* Th3Ni2B2C3 (space group I4/mmm): r2SCAN V/N 14.4 Å³ per atom
* K2IrTe3O12 (space group C2/m): HSE06 computed lowest direct bandgap 1.70 eV
* MnNi5As (space group P4/mmm): r2SCAN absolute value of the nuclear quadrupole coupling constant of arsenic 24.4 MHz, position of the highest-frequency peak in the arsenic NQR spectrum 12.2 MHz
* Pb2VOF6 (space group C2/c): r2SCAN+U average partial charge on lead by Bader partitioning 1.64 e, average partial charge on vanadium by Bader partitioning 2.25 e, average partial charge on oxygen by Bader partitioning -0.92 e, average partial charge on fluorine by Bader partitioning -0.77 e